Simulation summary

We ran r2SCAN on an In atom (neighbours O at 2.09, 2.10, 2.13 and 2.18 Å; nearest metal In at 3.04 Å; 2.18 Å from the defect) at an O vacancy (charge +1; the missing O was bonded to 4 In; nearest metals In at 2.2 Å, In at 2.3 Å, In at 2.5 Å, In at 2.5 Å and Ga at 3.5 Å) in underdense amorphous InGaZnO₄ of density 5.53 g/cm³ (remark: a learned potential made the glass; this form is never the stable one in HSE06) and found that its net s spin on the atom (in its PAW sphere) is 0.058 electrons, its net p spin on the atom (in its PAW sphere) is 0.028 electrons and its net d spin on the atom (in its PAW sphere) is 0.008 electrons.